Computed values

| crystal | space group | method | formation energy E_f at the RPA level [eV atom⁻¹] | cohesive energy E_coh from ACFDT-RPA [eV atom⁻¹] |
|---|---|---|---|---|
| orthorhombic MgSiN2 | No. 33 | the RPA on formation and cohesion (on r2SCAN's orbitals) | -1.32 | 5.16 |